ThTa2O7 (C2/m); DFT-r2SCAN; elastic constant C11: 218 GPa; elastic constant C12: 111 GPa; elastic constant C13: 170 GPa; elastic constant C22: 465 GPa; elastic constant C23: 99.9 GPa; elastic constant C33: 297 GPa